Formula	Symmetry	System	Theory	Remark	Result
FeRh2S4	Fd-3m	-	OFR2	doubtful: it includes the strain energy of another functional's geometry	formation energy from the elements -0.53 eV/atom
Co1 Cr1 V4	P4/mmm	(110) slab, film thickness 4.1 Å	PBEsol	-	density of states N(E) averaged over approximately E_F ± 0.2 eV 1.714 states/eV per atom
Al2 Ni1 Y1	Cmcm	-	vdW-DF3-opt2	-	volume per atom 17.5 Å³ per atom
Br2 Cl4 Cs1 Li1 Te1	C2	-	BLYP+D3(BJ)	-	volume per atom 33.3 Å³ per atom
Cu1 Sb1 Yb1	P63/mmc	Zn dopant on a Cu site, 1 of 8 replaced	r2SCAN	-	length of lattice vector a 4.432 angstrom; lattice parameter c 7.909 angstrom; ⟨d⟩ from the doped site to its 3 NNs 2.604 angstrom; relative change in volume per atom 0.577 %
In3 Pt2	P-3m1	Zn dopant on an In site (11-fold site), 1 of 18 replaced	PBEsol	-	density of states N(E) averaged over approximately E_F ± 0.4 eV 0.248 states/eV per atom
Co1 Fe10 Pd1	C2/m	-	LDA	-	computed band gap E_g 0.00 eV
Hf4 P1 Si1	P4/mcc	(101) slab, film thickness 8.1 Å	BLYP	doubtful: it includes the strain energy of another functional's geometry	surface energy per unit area 1.58 J m⁻²
Al3 Cu2 Pd1 Zr3	P-62m	Au dopant on a Cu site, 1 of 12 replaced	PBEsol	-	density of states N(E) averaged over approximately E_F ± 0.4 eV 0.557 states/eV per atom
Fe1 Li1 Nb1 Sn1	F-43m	(110) slab, film thickness 4.3 Å	HSE06	doubtful	magnetic moment per atom 0.58 Bohr magnetons per atom
As3 Ge1 Rh6 Sr1	P-6m2	neutral As-on-Rh antisite (12-fold site), 33-atom supercell, elemental reference states	revTPSS	doubtful: it includes the strain energy of another functional's geometry	defect formation enthalpy ΔH_f 1.93 eV
Bi2Sb2S3Te3	C2/m	neutral S vacancy (6-fold site), 30-atom cell	r2SCAN+D3(BJ)	-	computed energy gap between occupied and unoccupied states 0.079 eV
sodalite-type Ca4Al6O13	-	Rh dopant on an Al site, 1 of 12 replaced	MS-B86bl	doubtful: it includes the strain energy of another functional's geometry	energy of substitution 8.24 eV
Ag1 Pd3	Cmmm	neutral Ag-on-Pd antisite (next to 2 Ag and 10 Pd), supercell size: 32 atoms	r2SCAN	-	density of states N(E) averaged over approximately E_F ± 0.4 eV 0.972 states/eV per atom
Al1 N1 Zr3	Cmcm	-	PBEsol	-	volume per atom 17.1 Å³ per atom
Fe1 Rh4 Si2	R-3m	(10-11) slab, film thickness 10.4 Å	r2SCAN	-	electron work function 4.42 eV
Ge2 O8 Ta1 Y1	I-4m2	neutral Ge vacancy (site 2 of 2), supercell size: 36 atoms	HSE06	-	computed largest energy gap near the Fermi level 3.882 eV; computed energy gap between occupied and unoccupied states 3.882 eV
Bi2Se3	R-3c	(0001) surface, 13.0 Å film	MS-PBEl	doubtful: it includes the strain energy of another functional's geometry	surface energy per unit area 0.23 J m⁻²
BaYIn2	P4/mmm	(110) surface, 11.0 Å film	r2SCAN	-	surface energy per unit area 0.63 J m⁻²
ordered Mg0.25Cd0.25Zn0.5O	Pmm2	-	r2SCAN	-	length of lattice vector a 3.297 angstrom; length of lattice vector b 6.682 angstrom; lattice parameter c 4.635 angstrom
Mg1 Rh2	-	(10-10) film, ≈13-Å-thick layer	r2SCAN	-	density of states N(E) averaged over approximately E_F ± 0.2 eV 0.768 states/eV per atom
ordered Mg0.4Zn0.6S	I-4m2	neutral S vacancy (site 1 of 3), supercell size: 50 atoms	HSE06	-	average nearest-neighbor outward relaxation at the defect site -0.279 angstrom; maximum displacement of a host atom from its unrelaxed position 0.342 angstrom
ordered In0.2Al0.8As0.2P0.2Sb0.6	Cm	-	HSE06	-	mean As–neighbor distance (4 nearest neighbors) 2.507 angstrom; mean P–neighbor distance (4 nearest neighbors) 2.438 angstrom
BaSnO3	I4/mcm	-	PBEsol	-	length of lattice vector a 5.833 angstrom; lattice parameter c 8.250 angstrom